First-principles data

compound  symmetry  experiment  theory  remark  static k value
LaGaP₂O₈  P3̄  -  r2SCAN  -  17.3
beta-Cu2V2O7  C2/c  -  r2SCAN and HSE06  -  8.3
ZnMnGa4S8  C2  -  r2SCAN and HSE06  -  8.2
C₂₂H₁₂MnO₈  P1̄  -  r2SCAN+rVV10 and HSE06  -  4.5
Ca₃SrGe₂  Pmc2₁  -  r2SCAN  -  25.1
Ba2CrSbO6  Fm-3m  -  r2SCAN+U and HSE06  -  16.8
PbCN₂  Pnma  -  r2SCAN and r2SCAN+rVV10  -  35.9
CdP2O6  C2/c  -  r2SCAN  -  6.1
AgFeSe₂O₆  Pna2₁  -  r2SCAN+U and HSE06  -  10.5
AuLaSrTe₂Se  Cmcm  -  r2SCAN and r2SCAN+rVV10  -  19.5
BaSr3Mn4O12  P-6m2  -  r2SCAN+U and HSE06  -  28.8
Ba4Ir3TaO12  R-3m  -  r2SCAN  -  23.8
Ag₃PSe₄  P4̄3n  -  r2SCAN  has imaginary modes  13.2
ZnNa₂O₂  P2₁/c  -  r2SCAN  -  8.9
manganese cordierite Al₄Mn₂Si₅O₁₈  -  -  r2SCAN+U and HSE06  -  5.0
kesterite-type ZnCu₂GeSe₄  -  -  r2SCAN  -  14.1
InSnAsSe  P3m1  -  r2SCAN and r2SCAN+rVV10  -  13.2
W₄Zn₃MgO₁₆  P2  -  r2SCAN  -  16.7
ZnSe  R3m  ZnSe (zincblende, F-43m): static permittivity 9.2  r2SCAN  -  9.4
Cr₂Rb₂O₇  C2/c  -  r2SCAN  -  6.2
Sr₂CoB₂O₆  C2/m  -  PBEsol+U  -  11.3
PNF₂  Cmc2₁  -  r2SCAN and r2SCAN+rVV10  -  3.5
AgYCaTe₂Se  Cmcm  -  r2SCAN and r2SCAN+rVV10  -  19.2
BiLi₆KO₆  R3̄m  -  r2SCAN  -  9.5
Tb₂Te₄O₁₁  C2/c  -  r2SCAN  -  21.8
AgSnO₅As  C2/c  -  r2SCAN  -  10.2
CrLa₂O₆  C2/c  -  r2SCAN  -  16.9
AgTlSe  Pnma  -  r2SCAN  -  43.4
CaBi2MnO6  R3  -  r2SCAN+U and HSE06  -  37.7
SrSiN₂  P2₁/c  -  r2SCAN  -  14.5
Aurivillius-phase Nb₂Bi₂SrO₉  Cmc2₁  static permittivity 190 (orthorhombic, ceramic, 298 K, approximate)  r2SCAN  -  95.6
SnCa₂Se₃  P3̄m1  -  r2SCAN and r2SCAN+rVV10  -  29.5